Simulation summary

When orthorhombic TlCrO2Cl2 (space group Pmm2) (spins ferromagnetic) is calculated with PBE0, the magnetization M is 0.50 μB/atom.
We ran r²SCAN on rhombohedral NbMoRuCo3 (space group R3m) and found that its magnetization M is 0.93 μB/atom.